{"compound": "ordered Ga₀.₄Al₀.₆P", "space_group": "Cm", "system": "O substitutional on P (site 5 of 5), site fraction 1/15", "method": "r²SCAN", "total spin moment per cell [Bohr magnetons]": 1, "max. atomic spin moment ms [Bohr magnetons]": 0.216}